First-principles data

RPBE run on HfNiGe (P4/nmm) (remark: doubtful: it includes the strain energy of another functional's geometry) finished: enthalpy of formation = -0.7 eV/atom
MACE-MPA-0+D3(BJ) (machine-learned potential) run on InScAl₂O₆ (Cm) finished: enthalpy of formation = -2.9 eV/atom
r²SCAN run on Ca₂AgPb (Amm2) (remark: doubtful: it includes the strain energy of another functional's geometry) finished: enthalpy of formation = -0.5 eV/atom
optB86b-vdW run on TaWN₂ (Pmm2), ordered Pmm2 structure with 17% unlike-atom pairs (remark: doubtful: it includes the strain energy of another functional's geometry) finished: enthalpy of formation = -0.8 eV/atom
LAK run on Au₃CuSn₄ (P2/m) (remark: doubtful: it includes the strain energy of another functional's geometry) finished: enthalpy of formation = 0.1 eV/atom
SCAN run on MoGeSi (Pmc2₁) (remark: doubtful: it includes the strain energy of another functional's geometry) finished: enthalpy of formation = -0.3 eV/atom
LDA run on CoZnAsBr (R3m) finished: enthalpy of formation = -0.1 eV/atom
PBEsol run on MnFeNi₂P₂ (Pmn2₁) finished: enthalpy of formation = -0.6 eV/atom